Computed values

HSE06 run on Ge8S3Se4Te [Pm], Sn_Ge (site 5 of 8), 1 of 16 replaced finished: theoretical largest energy gap near the Fermi level = 1.370 eV, theoretical HOMO-LUMO energy gap ΔEHL = 1.370 eV
HSE06 run on MgY2SiO6 [R-3], neutral Mg_Y, supercell of 40 atoms finished: theoretical largest energy gap near the Fermi level = 7.016 eV, theoretical HOMO-LUMO energy gap ΔEHL = 0.000 eV
PBEsol run on Sr2ZrSnO6 [C2/m], neutral Vac_Sr, supercell of 30 atoms finished: theoretical largest energy gap near the Fermi level = 4.176 eV, theoretical HOMO-LUMO energy gap ΔEHL = 0.000 eV
PBEsol run on YSc4InN6 [P3m1], Ti_Sc (site 3 of 4), 1 of 12 replaced finished: theoretical largest energy gap near the Fermi level = 0.210 eV, theoretical HOMO-LUMO energy gap ΔEHL = 0.000 eV
vdW-DF3-opt1 run on rhombohedral AlF3, Cl_F, 1 of 24 replaced finished: theoretical largest energy gap near the Fermi level = 5.977 eV, theoretical HOMO-LUMO energy gap ΔEHL = 5.977 eV [experimental value: undoped AlF3 (R-3c): band gap = 11.0 eV (approximate value)]
HSE06 run on α-V2O5 [Pmmn], As substituting for O (2-fold site), 1 in 20 (remark: doubtful) finished: theoretical largest energy gap near the Fermi level = 0.964 eV [experimental value: undoped V2O5 (Pmmn): band gap = 2.1 eV]
HISS run on delafossite AgInO2 [R-3m] finished: theoretical largest energy gap near the Fermi level = 2.432 eV, theoretical HOMO-LUMO energy gap ΔEHL = 2.432 eV [experimental value: band gap = 1.9 eV (α, delafossite)]
HSE06+D3(BJ) run on beta-TeI, Bi_Te (5-fold site), 1 of 12 replaced finished: theoretical largest energy gap near the Fermi level = 0.745 eV, theoretical HOMO-LUMO energy gap ΔEHL = 0.745 eV, total magnetization of the cell = 1 Bohr magnetons, max. atomic spin moment ms = 0.281 Bohr magnetons [experimental value: undoped TeI (β, C2/m): band gap = 0.78 eV (single crystal, thermal gap from conductivity, electrical conductivity vs temperature)]
HSE06 run on RbK3Cu2As2 [Pm] finished: theoretical largest energy gap near the Fermi level = 1.693 eV, theoretical HOMO-LUMO energy gap ΔEHL = 1.693 eV
HSE06 run on Na2CdSnS4 [I-4], Ca_Na (site 2 of 2), 1 of 8 replaced finished: theoretical largest energy gap near the Fermi level = 2.771 eV, theoretical HOMO-LUMO energy gap ΔEHL = 0.000 eV
DSH run on GeS2 [I-42d] finished: theoretical largest energy gap near the Fermi level = 4.300 eV, theoretical HOMO-LUMO energy gap ΔEHL = 4.300 eV [experimental value: GeS2 (amorphous): optical gap = 3.15 eV]
DD-PBE0 run on HfTiGe2O8 [Pm], F_O (site 7 of 8), 1 of 32 replaced finished: theoretical largest energy gap near the Fermi level = 2.483 eV, theoretical HOMO-LUMO energy gap ΔEHL = 1.548 eV, total magnetization of the cell = 1 Bohr magnetons, max. atomic spin moment ms = 0.348 Bohr magnetons